Calculated properties

| Compound | Symmetry | Method | Result |
|---|---|---|---|
| rhombohedral Ni$_3$SiO$_5$ | R$\bar{3}$, No. 148 | r2SCAN+U | theoretical density 4.41 g/cm3 |
| rhombohedral ScWO$_3$ | R$\bar{3}$, No. 148 | r2SCAN+U | theoretical density 7.70 g/cm3; signed distance to the hull of all other phases (positive above) 166 meV per atom |
| tetragonal La$_2$AlSe$_5$ | P4/mmm, No. 123 | r2SCAN+rVV10 | theoretical density 5.82 g/cm3; signed distance to the hull of all other phases (positive above) 205 meV per atom; cohesive energy 4.84 eV per atom; DOS(E$_F$) 0.19 per eV per atom |
| triclinic SnMo$_2$Se$_5$ | P1, No. 1 | r2SCAN+rVV10 | theoretical density 6.43 g/cm3; signed distance to the hull of all other phases (positive above) 20 meV per atom; cohesive energy 4.29 eV per atom |
| orthorhombic Hf$_3$InN | Cmcm, No. 63 | r2SCAN | theoretical density 12.47 g/cm3; signed distance to the hull of all other phases (positive above) -32 meV per atom; cohesive energy 6.22 eV per atom; DOS(E$_F$) 0.41 per eV per atom |
| orthorhombic LaCoHf$_2$N$_4$ | Cmcm, No. 63 | r2SCAN | theoretical density 10.07 g/cm3; signed distance to the hull of all other phases (positive above) 41 meV per atom; cohesive energy 6.58 eV per atom; DOS(E$_F$) 0.23 per eV per atom |
| orthorhombic CsCeCl$_3$ | Pnma, No. 62 | r2SCAN+U | theoretical density 3.53 g/cm3; signed distance to the hull of all other phases (positive above) 97 meV per atom; DOS(E$_F$) 0.74 per eV per atom |
| CaSn(CO3)2 | P-1 | r2SCAN+rVV10 | theoretical density 3.61 g/cm3; signed distance to the hull of all other phases (positive above) 94 meV per atom; cohesive energy 5.76 eV per atom |